DFT results

elementary step SiHCl<sub>3</sub>* → SiCl<sub>3</sub>* + H* on CoSi<sub>2</sub>(111) (Si termination) with 1,4-diisopropyl-1,4-diazabutadiene pre-adsorbed at 0.7 per nm², 1.49 nm² cell, iPr-dad: 1,4-diisopropyl-1,4-diazabutadiene / rev-vdW-DF2 (remark: DFT didn't follow the whole path) / Si–H distance in the transition state, breaking bond: 1.56 angstrom / imaginary frequency of the transition state (magnitude, rigid slab): 98 cm-1 / net Bader charge on the adsorbate in the activated complex: -0.11 e / zero-point vibrational energy correction to the forward reaction barrier: -0.06 eV
cleavage of SiH<sub>3</sub>N(CH<sub>3</sub>)<sub>2</sub>* into SiH<sub>2</sub>N(CH<sub>3</sub>)<sub>2</sub>* + H* on a tetragonal MoSi<sub>2</sub>(112) slab terminated by Si and pre-covered by 1.8 C<sub>6</sub>H<sub>6</sub> per nm², lateral cell area: 1.65 nm² / rev-vdW-DF2 (remark: the barrier may be too high, as the path starts above the reactants' lowest state) / Si–H distance in the transition state, breaking bond: 1.77 angstrom / imaginary frequency of the transition state (magnitude, rigid slab): 96 cm-1 / net Bader charge on the adsorbate in the activated complex: -0.27 e / zero-point vibrational energy correction to the forward reaction barrier: -0.10 eV